DFT results

Within rev-vdW-DF2, an ordered monolayer of the silanetriol C11H26O3Si (O-H* + R-Si(OH)3 → O-Si(OH)2R* + H2O, R = undecyl) on OH-covered (0001) face of α-Al2O3 bearing 15.3 bridging OH groups per square nanometre (coverage 3.41 molecules nm⁻², 2 per surface cell) (remark: this kind of calculation missed its lab check; such changes were mostly too negative; the silanes aren't cross-linked) is found to have a change in work function on coating (the step in the vacuum level, with no band bending) of 1.48 eV.
An ordered monolayer of the carboxylic acid C13H23F3O2 (R-COOH → RCOO* + H*, R = 12,12,12-trifluorododecyl, H* on a surface anion) on pristine (111) face of Cu2O (coverage 2.15 molecules nm⁻², 2 per surface cell) was studied in optB88-vdW on rev-vdW-DF2 geometries (remark: this kind of calculation missed its lab check; such changes were mostly too negative; a non-stoichiometric surface may be more stable; protons moved, so the layer isn't quite the equation's product; includes a rearrangement of the surface), where its change in work function on coating (the step in the vacuum level, with no band bending) equals -0.55 eV.
An ordered monolayer of the silanetriol C10H7F17O3Si (O-H* + R-Si(OH)3 → O-Si(OH)2R* + H2O, R = 1H,1H,2H,2H-perfluorodecyl) on α-quartz SiO2(0001) surface with a geminal silanol density of 9.7 nm⁻² (coverage 2.44 molecules nm⁻², 1 per surface cell) was studied in optB88-vdW on rev-vdW-DF2 geometries (remark: this kind of calculation missed its lab check; such changes were mostly too negative; the silanes aren't cross-linked), where its change in work function on coating (the step in the vacuum level, with no band bending) equals 0.88 eV.
An ordered monolayer of the carboxylic acid C13H10O2 (R-COOH → RCOO* + ½ H2, R = biphenyl-4-yl) on bare Cu(111) (4.55 molecules per nm², 2 per cell) was studied in rev-vdW-DF2 (remark: this kind of calculation missed its lab check; such changes were mostly too negative), where its change in work function on coating equals -1.40 eV.
An ordered monolayer of the carboxylic acid C7H6O2 (R-COOH → RCOO* + ½ H2, R = phenyl) on bare W(110) (3.54 molecules per nm², 1 per cell) was studied in optB88-vdW on rev-vdW-DF2 geometries (remark: this kind of calculation missed its lab check; such changes were mostly too negative; noisy by about 0.05 eV; a carboxylate has bent over, and binds through its carbon too), where its change in work function on coating equals -0.61 eV.
An ordered monolayer of the thiol C8H18S (R-SH → RS* + ½ H2, R = octyl) on pristine (0001) facet of Co (coverage 3.81 molecules nm⁻², 1 per surface cell) was studied in r2SCAN+rVV10 on rev-vdW-DF2 geometries (remark: this kind of calculation missed its lab check; such changes were mostly too negative), where its change in work function on coating equals -2.02 eV.
An ordered monolayer of the thiol C18H38S (R-SH → RS* + H*, R = octadecyl, H* on a surface anion) on adsorbate-free monoclinic HfO2(001) surface (coverage 2.53 molecules nm⁻², 2 per surface cell) was studied in optB88-vdW on rev-vdW-DF2 geometries (remark: this kind of calculation missed its lab check; such changes were mostly too negative; includes a rearrangement of the surface), where its change in work function on coating (the step in the vacuum level, with no band bending) equals -0.62 eV.
Within r2SCAN+rVV10 on rev-vdW-DF2 geometries, an ordered monolayer of the thiol C18H38S (R-SH → RS* + H*, R = octadecyl, H* on a surface anion) on adsorbate-free monoclinic WO3(001) surface (coverage 1.84 molecules nm⁻², 1 per surface cell) (remark: this kind of calculation missed its lab check; such changes were mostly too negative; protons moved, so the layer isn't quite the equation's product) is found to have a change in work function on coating (the step in the vacuum level, with no band bending) of -1.21 eV.